crystal & space group & system & method & calculated energy band gap [eV] \\
\hline
YSeO₃F & #11 & uniaxial strain ε = +1.5% along [100] & evGW0@PBEsol & 6.7 \\
CuAg & #191 & lattice parameters set to CuIn values & r2SCAN & 0.0 \\
Co4HfNbSi4 & Cmmm & +1.6% uniaxial strain along [100] & HSE06 & 0.0 \\
Ti₃Te₄S₂ & #1 & - & HSE06+D3(BJ) & 0.0 \\